Computed values

When the magnesium cadmium selenide MgCd3Se4 in P-43m is calculated with HSEsol, the formation energy is -0.90 eV per atom.